DFT results

## Sn2Si5C (Cmm2)
hybrid DFT (HSE06) results
remark: doubtful: it includes the strain energy of another functional's geometry
formation enthalpy: 0.4 eV/atom

## ordered Zr0.5Ti0.5Fe (P4/mmm)
DFT (r2SCAN) results
formation enthalpy: -0.1 eV/atom